When Ag2ZrF7 in C2/c is calculated with r2SCAN, the total magnetic moment per atom is 0.10 μB per atom.
When Cu2RhF6 in Pnnm is calculated with r2SCAN, the total magnetic moment per atom is 0.11 μB per atom.
We ran r2SCAN on AcPu2N4 in Fd-3m and found that its total magnetic moment per atom is 1.00 μB per atom.
We ran r2SCAN+U on KPu2Cl7 in Cmmm and found that its total magnetic moment per atom is 0.00 μB per atom.